DFT results

HSE06, with r2SCAN's spin-orbit correction predicts that the rubidium tin oxide Rb<sub>8</sub>SnO<sub>6</sub> [P6<sub>3</sub>cm, no. 185] has a calculated energy gap of the photodiode's absorbing layer of 2.53 eV.
HSE06, with r2SCAN's spin-orbit correction and a shift set by hand gives the calcium tin oxide Ca<sub>2</sub>SnO<sub>4</sub> [Pbam, no. 55] (wavelength: 203, thickness: 2000, diameter: 50, bias: 3, gap: HSE06, bands: semilocal, shift: 1.24) (remark: with an input set by hand) a calculated energy gap of the photodiode's absorbing layer of 5.74 eV.